Relaxed structures from a DFT study of In on B's site at the As core of the 30° Shockley partial in BAs (F-43m)

They can include metastable forms and reference structures, such as a clean host or a free molecule. Learned potentials proposed many of the starting structures, and made any amorphous part.

The defect in the dipole's cell (As288B287In, charge -2), relaxed in r2SCAN:
576
Lattice="18.0959 -16.6167 0.8433 17.1672 16.6167 -0.6945 0 0 13.5337" pbc="T T T"
As 10.586 7.995 -0.264
B 12.549 8.666 -0.166
B 24.262 8.656 -0.211
As 14.53 5.174 -0.11
As 20.403 5.183 -0.091
B 16.485 5.866 -0.088
B 22.34 5.884 -0.137
As 16.468 7.938 -0.103
As 22.323 7.948 -0.146
B 18.423 8.627 -0.099
As 12.557 10.738 -0.146
As 18.43 10.698 -0.076
B 14.529 11.409 -0.084
B 20.382 11.386 -0.096
As 18.518 2.415 -0.016
B 14.586 3.099 -0.049
B 20.449 3.114 -0.044
As 14.573 13.48 -0.017
As 20.414 13.456 -0.041
B 16.544 14.17 0.007
As 16.674 -0.353 0.092
B 12.763 0.317 0.1
B 18.601 0.342 0.069
B 22.655 -2.402 0.224
As 10.831 -0.385 0.161
B 10.925 -2.456 0.256
As 24.706 -5.842 0.378
B 9.039 -5.226 0.406
As 9.006 -3.167 0.399
As 26.686 -3.013 0.422
As 7.094 -5.912 0.5
B 26.681 -5.124 0.471
B 5.194 -2.486 0.616
As 5.291 -0.408 0.743
B 28.706 -2.371 0.775
B 3.373 0.332 0.811
As 34.758 -0.354 0.971
B 32.845 0.353 1.018
As 3.489 2.423 1.025
B 5.465 3.091 1.076
As 5.587 5.185 1.139
As 28.849 -0.293 1.155
B 29.11 3.186 1.294
As 29.137 5.234 1.322
B 7.563 5.927 1.338
B 25.253 5.92 1.442
As 25.242 7.968 1.449
B 9.568 8.674 1.395
As 27.178 2.526 1.486
As 11.568 5.165 1.507
As 23.324 5.2 1.541
As 13.522 7.948 1.543
As 21.439 2.425 1.647
B 11.693 3.073 1.636
B 23.361 3.133 1.583
As 17.475 5.176 1.613
B 13.533 5.865 1.563
B 19.42 5.868 1.601
As 19.4 7.936 1.589
B 15.486 8.632 1.586
B 21.345 8.626 1.559
As 15.497 10.708 1.609
As 21.347 10.688 1.579
B 17.459 11.395 1.626
B 21.535 0.353 1.73
As 15.59 2.409 1.669
B 17.529 3.105 1.663
As 17.499 13.469 1.686
B 19.456 14.16 1.676
B 17.736 -13.475 1.842
As 13.761 -0.365 1.803
As 19.605 -0.347 1.763
As 25.396 -0.29 1.753
B 15.689 0.336 1.771
As 9.831 2.227 1.785
As 15.781 -14.174 1.852
As 17.792 -11.403 1.903
B 19.755 -10.713 1.919
As 19.777 -8.638 1.946
B 15.866 -7.945 1.944
As 15.852 -5.878 1.933
B 17.799 -5.185 1.922
As 11.908 -3.141 1.948
As 17.755 -3.114 1.874
B 13.839 -2.437 1.887
B 19.699 -2.419 1.871
B 9.866 0.208 1.906
B 13.913 -10.699 1.956
As 13.92 -8.637 1.975
B 21.741 -7.947 1.989
As 21.736 -5.868 1.972
B 11.948 -5.208 1.987
B 23.697 -5.163 2.037
As 23.665 -3.086 1.966
B 25.618 -2.353 2.022
B 10.025 -7.97 2.069
As 10.012 -5.917 2.073
B 8.058 -2.53 2.147
As 25.675 -8.614 2.166
As 27.678 -5.845 2.211
B 6.122 -5.247 2.223
B 27.164 0.574 2.173
As 6.135 -3.197 2.268
B 29.666 -5.186 2.378
B 6.274 0.315 2.439
As 29.704 -3.108 2.452
B 31.707 -2.438 2.526
As 8.087 -0.544 2.545
As 2.381 -0.362 2.489
B 0.458 0.346 2.542
As 31.894 -0.353 2.695
B 30.02 0.35 2.775
As 6.539 2.373 2.755
As 30.074 2.453 2.926
B 28.168 5.926 3.032
B 26.206 3.291 3.137
As 8.586 5.131 3.058
As 26.207 5.295 3.131
As 10.555 7.953 3.121
B 8.606 3.005 3.184
B 10.559 5.854 3.159
B 22.345 5.877 3.246
As 22.324 7.938 3.237
B 12.53 8.64 3.22
B 24.269 8.627 3.174
As 12.543 10.725 3.241
As 12.69 2.39 3.349
As 24.327 2.463 3.278
B 20.456 3.111 3.337
As 14.536 5.174 3.278
As 20.407 5.179 3.291
B 16.489 5.868 3.296
As 16.47 7.94 3.281
B 18.424 8.629 3.285
As 18.43 10.7 3.307
B 14.52 11.401 3.303
B 20.382 11.388 3.288
As 20.413 13.461 3.342
B 18.621 0.342 3.449
B 24.361 0.373 3.391
As 18.524 2.414 3.366
B 14.618 3.1 3.356
As 14.562 13.476 3.373
B 16.535 14.166 3.396
As 18.675 -14.179 3.53
As 16.689 -0.353 3.471
As 22.478 -0.332 3.46
B 12.793 0.31 3.499
B 14.84 -13.465 3.572
B 20.636 -13.482 3.558
As 14.877 -11.398 3.626
As 20.724 -11.407 3.612
B 16.827 -10.707 3.606
As 16.842 -8.637 3.63
B 18.796 -7.946 3.634
As 18.785 -5.875 3.622
B 14.871 -5.192 3.625
B 20.739 -5.183 3.644
As 14.83 -3.124 3.58
As 20.696 -3.111 3.588
B 16.767 -2.425 3.554
B 22.641 -2.401 3.611
As 10.88 -0.435 3.592
B 22.707 -10.726 3.669
As 11.004 -8.646 3.74
As 22.729 -8.637 3.698
B 12.946 -7.951 3.677
As 12.932 -5.89 3.669
B 10.942 -2.494 3.668
B 24.694 -7.917 3.812
As 24.705 -5.833 3.771
B 9.051 -5.274 3.803
As 9.026 -3.232 3.8
As 26.7 -3.025 3.8
As 7.098 -5.936 3.886
B 26.686 -5.129 3.854
B 5.193 -2.466 3.992
B 27.225 0.569 3.996
B 28.732 -2.388 4.137
As 5.268 -0.368 4.11
B 3.36 0.34 4.197
As 34.739 -0.356 4.376
As 28.979 -0.316 4.415
B 32.818 0.35 4.428
As 3.539 2.427 4.378
B 5.552 3.106 4.442
As 5.595 5.185 4.528
B 29.128 3.194 4.642
As 27.209 2.517 4.715
As 29.143 5.237 4.692
B 7.583 5.852 4.697
B 9.564 8.665 4.777
As 9.635 2.342 4.941
As 11.566 5.158 4.887
As 23.321 5.199 4.934
B 13.533 5.861 4.947
B 25.252 5.917 4.856
As 13.519 7.94 4.926
As 25.243 7.962 4.855
B 21.345 8.623 4.941
As 25.523 -0.275 5.013
As 21.437 2.425 5.039
B 11.614 3.074 4.968
B 23.357 3.133 4.974
As 17.479 5.176 4.996
B 19.423 5.868 4.983
As 19.4 7.935 4.971
B 15.484 8.628 4.968
As 15.496 10.702 4.991
As 21.343 10.684 4.961
B 17.458 11.391 5.008
B 21.518 0.353 5.138
As 15.61 2.409 5.059
B 17.543 3.105 5.051
As 17.497 13.464 5.067
B 19.453 14.161 5.057
As 15.769 -14.174 5.246
B 17.724 -13.475 5.235
As 13.791 -0.37 5.187
As 19.598 -0.348 5.165
B 15.711 0.335 5.154
As 17.789 -11.403 5.289
B 13.916 -10.697 5.333
B 19.754 -10.709 5.305
As 19.775 -8.635 5.331
B 15.867 -7.945 5.326
As 15.854 -5.879 5.316
B 17.799 -5.185 5.305
As 11.93 -3.166 5.339
As 17.756 -3.116 5.258
As 23.677 -3.07 5.347
B 13.854 -2.444 5.273
B 19.698 -2.42 5.257
B 9.84 0.279 5.256
As 13.922 -8.638 5.355
B 21.741 -7.945 5.373
As 21.739 -5.864 5.356
B 11.959 -5.228 5.377
B 23.701 -5.15 5.422
B 25.643 -2.339 5.386
As 25.692 -8.658 5.522
B 10.032 -7.993 5.458
As 10.028 -5.953 5.46
B 8.06 -2.582 5.534
As 27.673 -5.85 5.595
B 6.117 -5.254 5.601
As 6.121 -3.202 5.646
B 29.656 -5.186 5.766
As 29.689 -3.101 5.846
As 8.057 -0.572 5.837
B 6.238 0.32 5.827
B 31.685 -2.434 5.917
As 2.376 -0.36 5.867
B 0.468 0.347 5.918
As 31.794 -0.342 6.107
As 6.529 2.384 6.148
B 29.847 0.385 6.196
As 30.02 2.467 6.316
As 8.574 5.133 6.444
B 28.177 5.902 6.417
B 8.575 3.023 6.5
B 26.268 3.119 6.511
As 26.243 5.2 6.509
B 10.555 5.849 6.538
As 10.553 7.948 6.502
B 22.341 5.88 6.63
As 22.322 7.941 6.62
B 12.529 8.635 6.6
B 24.262 8.641 6.555
As 12.544 10.719 6.62
B 24.511 0.385 6.74
As 12.647 2.394 6.698
As 24.349 2.444 6.655
B 14.596 3.102 6.719
B 20.457 3.113 6.723
As 14.535 5.175 6.658
As 20.405 5.181 6.676
B 16.49 5.866 6.678
As 16.468 7.938 6.664
B 18.423 8.627 6.668
As 18.427 10.697 6.69
B 14.52 11.397 6.682
B 20.379 11.385 6.67
As 14.564 13.472 6.749
As 20.404 13.456 6.723
As 22.558 -0.33 6.822
B 18.611 0.341 6.837
As 18.531 2.414 6.751
B 16.535 14.165 6.772
As 18.695 -14.178 6.9
B 20.672 -13.479 6.921
B 16.77 -2.428 6.939
As 10.908 -0.395 6.935
As 16.689 -0.357 6.859
B 12.812 0.321 6.861
B 14.809 -13.471 6.958
As 14.866 -11.4 7.011
As 20.73 -11.406 6.992
B 16.819 -10.708 6.989
As 16.838 -8.636 7.014
B 18.793 -7.944 7.017
As 18.785 -5.872 7.006
B 14.874 -5.198 7.01
B 20.74 -5.179 7.026
As 14.837 -3.13 6.966
As 20.702 -3.105 6.97
B 10.947 -2.483 7.028
B 22.653 -2.397 6.991
B 22.71 -10.727 7.055
As 11.006 -8.666 7.128
As 22.731 -8.641 7.08
B 12.949 -7.966 7.062
As 12.938 -5.908 7.054
As 24.707 -5.848 7.145
B 24.704 -7.948 7.178
B 9.06 -5.303 7.171
B 26.68 -5.126 7.238
As 9.049 -3.278 7.167
As 26.685 -3.014 7.189
As 7.095 -5.933 7.265
B 5.18 -2.472 7.371
B 28.705 -2.372 7.542
As 5.225 -0.369 7.493
B 3.328 0.344 7.58
As 34.744 -0.357 7.734
B 32.836 0.352 7.782
As 3.53 2.429 7.761
B 5.547 3.099 7.836
As 28.848 -0.293 7.922
As 5.592 5.183 7.917
B 29.109 3.185 8.063
As 29.137 5.233 8.092
B 7.58 5.856 8.085
As 9.646 2.352 8.242
B 25.253 5.915 8.21
As 25.243 7.961 8.217
B 9.565 8.663 8.156
As 27.177 2.525 8.255
B 11.619 3.085 8.337
As 11.569 5.165 8.265
As 23.324 5.198 8.309
B 13.535 5.864 8.328
As 13.519 7.943 8.309
B 21.346 8.624 8.324
As 21.345 10.685 8.343
As 15.609 2.409 8.425
As 21.441 2.425 8.416
B 17.542 3.105 8.424
B 23.363 3.132 8.352
As 17.479 5.176 8.379
B 19.423 5.868 8.367
As 19.401 7.935 8.355
B 15.484 8.63 8.351
As 15.494 10.705 8.375
B 17.455 11.392 8.392
B 19.446 14.158 8.439
As 19.608 -0.348 8.533
As 25.396 -0.29 8.52
B 15.706 0.336 8.536
B 21.536 0.354 8.499
As 17.491 13.466 8.451
As 15.773 -14.173 8.614
B 17.724 -13.473 8.599
As 17.758 -3.115 8.643
B 13.854 -2.443 8.65
B 19.7 -2.419 8.639
As 8.07 -0.575 8.584
As 13.786 -0.368 8.568
B 9.899 0.291 8.594
As 17.788 -11.401 8.667
B 13.912 -10.7 8.725
B 19.751 -10.707 8.682
As 13.921 -8.64 8.745
As 19.774 -8.634 8.711
B 15.866 -7.946 8.712
As 15.854 -5.879 8.703
As 21.735 -5.866 8.737
B 11.96 -5.229 8.749
B 17.799 -5.185 8.69
As 11.932 -3.168 8.706
As 23.664 -3.083 8.729
B 10.032 -7.992 8.838
B 21.738 -7.945 8.753
As 10.028 -5.952 8.843
B 23.695 -5.159 8.797
B 25.617 -2.352 8.788
As 25.691 -8.657 8.903
B 8.076 -2.585 8.861
B 27.164 0.573 8.941
As 27.676 -5.852 8.974
B 6.121 -5.253 8.98
As 6.13 -3.201 9.018
B 29.663 -5.192 9.144
As 29.702 -3.111 9.218
B 6.296 0.295 9.181
B 31.705 -2.44 9.293
As 2.353 -0.364 9.252
B 0.439 0.346 9.302
As 31.893 -0.355 9.462
B 30.02 0.35 9.543
As 6.538 2.363 9.525
As 30.074 2.453 9.694
B 8.586 3.019 9.816
As 8.578 5.138 9.823
B 28.168 5.927 9.806
B 26.207 3.292 9.907
As 26.207 5.295 9.901
B 10.557 5.855 9.918
As 10.555 7.954 9.884
B 24.269 8.63 9.938
As 24.327 2.463 10.047
As 14.537 5.175 10.039
B 22.346 5.878 10.013
As 16.47 7.939 10.046
As 22.325 7.94 10.003
B 12.53 8.64 9.985
As 12.544 10.725 10.007
As 12.685 2.398 10.059
As 18.524 2.414 10.133
B 14.617 3.101 10.084
B 20.457 3.111 10.106
As 20.407 5.18 10.059
B 16.489 5.868 10.06
B 18.423 8.627 10.05
As 18.428 10.697 10.072
B 14.52 11.401 10.07
B 20.378 11.384 10.052
As 14.562 13.476 10.14
As 20.406 13.452 10.101
As 16.688 -0.353 10.242
As 22.479 -0.332 10.228
B 12.789 0.317 10.235
B 18.62 0.343 10.218
B 24.361 0.373 10.159
B 16.536 14.167 10.163
As 18.667 -14.178 10.271
B 14.839 -13.465 10.338
B 20.626 -13.476 10.283
B 16.767 -2.425 10.323
As 10.886 -0.433 10.292
As 14.877 -11.398 10.394
As 20.719 -11.403 10.371
B 16.826 -10.707 10.373
B 22.701 -10.72 10.435
As 16.841 -8.637 10.398
B 12.947 -7.951 10.448
B 18.795 -7.946 10.401
As 12.933 -5.892 10.44
As 18.785 -5.874 10.391
B 14.872 -5.192 10.395
B 20.738 -5.182 10.411
As 14.831 -3.123 10.351
As 20.696 -3.11 10.356
B 10.952 -2.497 10.388
B 22.641 -2.401 10.378
As 11.004 -8.645 10.517
As 22.726 -8.633 10.458
B 24.695 -7.92 10.546
As 24.705 -5.835 10.518
B 9.053 -5.272 10.544
As 9.037 -3.23 10.538
As 7.098 -5.932 10.647
B 26.686 -5.129 10.615
As 26.7 -3.025 10.564
B 5.181 -2.488 10.743
B 27.225 0.569 10.765
B 28.733 -2.388 10.903
As 5.248 -0.408 10.853
B 3.345 0.334 10.936
As 34.739 -0.356 11.145
As 3.48 2.428 11.098
B 5.45 3.102 11.149
As 28.98 -0.316 11.183
B 32.818 0.35 11.196
As 5.583 5.189 11.29
As 9.798 2.265 11.425
B 29.13 3.195 11.412
B 7.564 5.924 11.432
As 27.211 2.517 11.484
As 29.144 5.238 11.463
B 9.567 8.677 11.538
As 11.569 5.171 11.647
B 25.251 5.923 11.624
As 25.241 7.971 11.624
B 11.671 3.087 11.689
B 23.356 3.135 11.742
As 23.321 5.202 11.702
B 13.534 5.867 11.71
B 19.421 5.869 11.75
As 13.524 7.948 11.692
As 19.4 7.937 11.738
B 15.488 8.631 11.733
B 21.346 8.628 11.707
As 21.347 10.691 11.725
As 25.524 -0.276 11.78
As 15.591 2.409 11.815
As 21.435 2.426 11.807
B 17.531 3.105 11.813
As 17.476 5.176 11.762
As 15.5 10.706 11.758
B 17.462 11.393 11.775
As 17.504 13.467 11.834
B 19.462 14.16 11.823
As 8.02 -0.526 11.866
As 19.595 -0.347 11.934
B 9.885 0.25 11.938
B 15.69 0.337 11.919
B 21.516 0.353 11.906
As 15.774 -14.175 12.009
B 17.731 -13.476 11.994
As 17.754 -3.115 12.028
B 13.842 -2.437 12.037
B 19.696 -2.419 12.025
As 13.761 -0.364 11.953
As 17.789 -11.403 12.054
B 13.916 -10.695 12.103
B 19.752 -10.711 12.069
As 13.922 -8.635 12.126
As 19.776 -8.635 12.097
B 15.867 -7.944 12.095
B 21.741 -7.943 12.137
As 15.852 -5.877 12.086
As 21.739 -5.863 12.121
B 11.95 -5.21 12.14
B 17.798 -5.185 12.074
As 11.913 -3.145 12.098
As 23.679 -3.074 12.11
B 10.025 -7.97 12.228
As 10.014 -5.918 12.231
B 23.704 -5.157 12.181
B 8.065 -2.516 12.239
B 25.644 -2.34 12.152
As 25.677 -8.615 12.259
As 27.675 -5.842 12.359
B 6.122 -5.24 12.363
As 6.135 -3.186 12.4
B 29.66 -5.18 12.533
As 29.692 -3.097 12.612
As 2.394 -0.361 12.635
B 6.241 0.234 12.571
B 31.688 -2.431 12.685
B 0.479 0.346 12.686
As 6.194 2.271 12.837
As 31.798 -0.34 12.876
B 29.85 0.385 12.964
As 30.026 2.466 13.083
As 8.576 5.416 13.19
B 28.175 5.911 13.184
B 26.268 3.121 13.277
As 26.242 5.204 13.275
B 10.588 5.92 13.3
As 24.349 2.445 13.421
In 8.504 2.94 13.367
B 24.511 0.385 13.507
As 12.639 2.389 13.468
As 22.56 -0.333 13.588
As 18.693 -14.179 13.666
B 14.817 -13.471 13.726
B 20.663 -13.484 13.686
As 14.824 -3.123 13.734
As 20.702 -3.106 13.737
B 16.761 -2.425 13.706
As 14.868 -11.4 13.778
As 20.726 -11.409 13.758
B 16.822 -10.71 13.757
B 22.702 -10.723 13.817
As 16.84 -8.638 13.781
As 22.729 -8.637 13.844
B 12.943 -7.954 13.83
B 18.796 -7.946 13.785
As 12.927 -5.891 13.822
As 18.786 -5.873 13.773
B 14.868 -5.192 13.777
B 20.742 -5.18 13.794
As 11 -8.652 13.895
B 24.7 -7.937 13.944
